Calculated properties

formula	system	theory	remark	result
reaction RuCp2* → Ru(Cp)* + (Cp)* on Ru(10-15) precovered with 8.9 NH per nm²	1.69 nm² cell	harmonic transition-state theory on r2SCAN+rVV10//rev-vdW-DF2	the same calculation in rev-vdW-DF2 missed its lab check on clean surfaces' barriers; may be too fast, as any rise to the separated fragments isn't counted	log10 of the rate constant of the forward reaction in s⁻¹ at 200 °C -1.8; log10 of the rate constant of the forward reaction in s⁻¹ at 300 °C 0.5; log10 of the rate constant of the forward reaction in s⁻¹ at 400 °C 2.1; decadic logarithm of the reactive sticking coefficient at 300 °C in the absence of blocking by the layer -7.4
single Cu atom adsorbed on the Pt(111) surface at a biaxial tensile strain of 3%	-	DFT (PBEsol)	not checked against measurements	lowest hopping diffusion barrier 0.205 eV
single-layer α-In2Se3-structured Ga2SeTe2 with atomic planes Se/Ga/Te/Ga/Te from the bottom up	the polar form is the one with its fourfold metal below, lowest form kept from a search in a 2×2 cell, on the polar form's lattice, space group P1	r2SCAN+rVV10	not checked against measurements; rough, as the gap is nearly or fully closed; the gap closes away from the polar form, so it's sensitive to the k-mesh; the polar form is unstable; only roughly relaxed, and may have returned to the polar or another known form	energy relative to the polar form -209.00 meV per 5-atom cell
otherwise uncovered (110) surface of InAs	reaction CH3* + H* → CH4(g) (recombinative desorption) at two top atoms that face each other across a trough (In-CH3 and As-H), 1.57 nm² cell	transition-state theory on RPBE//r2SCAN+rVV10	r2SCAN+rVV10 missed its lab check on barriers	log k (base 10, s⁻¹), 400 °C 4.8; log k (base 10, s⁻¹), 550 °C 6.1; log k (base 10, s⁻¹), 700 °C 7.0
InN (P63mc) with Sn on 6.25% of the In sites (2.0×10²¹ cm⁻³)	periodic array of neutral dopants, at the undoped r2SCAN lattice, no spin-orbit coupling	DFT (r2SCAN)	not checked against measurements	ΔE_VBM (doped minus undoped, host cores aligned) -0.058 eV; retained spectral weight at the valence band maximum (VBM) 90 %; Sn-projected weight of the valence-band edge 0.3 %
a-InGaZnO (In:Ga:Zn = 2:3:1)	Ga atom (bonded to 4 O; 3.60 Å from the defect) at interstitial H (charge +1; as a hydroxyl; nearest metals Ga at 2.4 Å, Ga at 2.6 Å, In at 2.7 Å, Ga at 2.8 Å and Ga at 3.0 Å)	LAK on r2SCAN geometries	such values missed their lab check; a learned potential made the glass	nuclear quadrupole coupling constant C_Q of ⁷¹Ga 11.7 MHz
Si on C's site near the interface of SiO2 on 4H-SiC(1-100)	0.7 Å into the 4H-SiC from interface 1, at a site bonded to 4 Si	HISS	one site in one model; one charge is only metastable; includes a wider rearrangement of the stack; the same calculation in HSE06 missed its lab check	Fermi level above the 4H-SiC VBM at which charge states +4 and +3 have equal formation energy -0.17 eV; Fermi level above the 4H-SiC VBM at which charge states +3 and +2 have equal formation energy -0.08 eV
a-InGaZnO (In:Ga:Zn = 2:1:2)	O atom (bonded to 3 In; 3.53 Å from the defect) at an O vacancy (charge 0; the missing O was bonded to 2 In, 1 Ga and 1 Zn; nearest metals Zn at 1.5 Å, Ga at 1.6 Å, In at 2.7 Å, In at 2.7 Å and Zn at 3.2 Å)	DFT (r2SCAN)	such values missed their lab check; a learned potential made the glass	C_Q(¹⁷O) 3.95 MHz; η (EFG) 0.24